First-principles data

bare W(110) versus β-Si3N4(0001) with 6.0 OH and 6.0 NH per nm², initial uptake of tetrakis(dimethylamido)hafnium after the inhibitor aniline (100 Pa; a layer with a one-molecule gap in each cell wherever it stays), precursor at 10 Pa by transition-state theory on r2SCAN+rVV10 (no better than guessing on published processes) (remark: this method missed its lab check on sticking probabilities; first steps on ideal surfaces, not a film's selectivity; the slab has a lower form; this approach missed its lab check on selectivity; uptake on W(110) may be too high) → log10 of the uptake rate on W(110) over that on hydroxylated Si3N4 at 150 °C 0.0, log10 of the uptake rate on W(110) over that on hydroxylated Si3N4 at 250 °C 0.0, log10 of the uptake rate on W(110) over that on hydroxylated Si3N4 at 350 °C 0.1